r2SCAN meta-GGA run on BiSnLa4ON (space group #31), (120)-oriented surface finished: molecular NH3 adsorption energy (DFT, r2SCAN) = -0.96 eV